Calculated properties

r2SCAN+rVV10 gives one adsorbed Cu atom at a step along the close-packed direction of Cu(100) with an alternating Cu–Ni edge (remark: this method missed its lab check on metal adatoms; the added element's arrangement is assumed) an adsorption energy at the step foot, relative to the free atom (negative = bound) of -3.944 eV. PBEsol gives a lone rhodium adatom at a B step on Rh(111) whose edge has silicon in every second site (remark: the same calculation in r2SCAN+rVV10 missed its lab check on metal adatoms; the added element's arrangement is assumed) an adsorption energy at the step foot, relative to the free atom (negative = bound) of -6.184 eV. r2SCAN+rVV10 predicts that a single Ru adatom at a B step (with a triangular microfacet) of Ru(0001), with Ge in every third edge site (remark: this method missed its lab check on metal adatoms; the adatom is metastable, as it's lower once it enters or rearranges the surface; the program warned about an electronic state; functionals disagree on its spin; the slab's magnetism may be an artefact; the added element's arrangement is assumed) has an adsorption energy at the step foot, relative to the free atom (negative = bound) of -5.771 eV. PBEsol predicts that one adsorbed Mo atom at a step along the close-packed direction of Mo(110) with an alternating Mo–Sb edge (remark: the same calculation in r2SCAN+rVV10 missed its lab check on metal adatoms; the adatom is metastable, as it's lower once it enters or rearranges the surface; the added element's arrangement is assumed) has an adsorption energy at the step foot, relative to the free atom (negative = bound) of -6.202 eV.